Computed values

The (11$\bar{2}$0) surface of C$_3$NTi$_3$V in R3m (thickness t = 7.5 Å) was studied in HISS (remark: doubtful: it includes the strain energy of another functional's geometry), where its surface energy γ equals 3.7 J m⁻².

Within PBEsol, the (1 1 0) surface of CHf$_2$N$_2$Nb in I4mm (thickness t = 11.2 Å) is found to have a surface energy γ of 1.7 J m⁻².